Simulation summary

Crystal  Theory  Nearest S neighbor distance in the transition-state geometry of the most favorable hop [Å]  Adatom height at the transition state of the easiest hop, relative to the clean surface's outermost atom [Å]  Bader charge at the transition state of the lowest-barrier hop [e]  Adatom local spin magnetic moment, magnitude, by Hirshfeld analysis at the saddle of the minimum-barrier hop [μB]
single Ru adatom on monolayer MoS2 under 3% of biaxial tension  r²SCAN+rVV10  2.19  1.23  0.47  1.64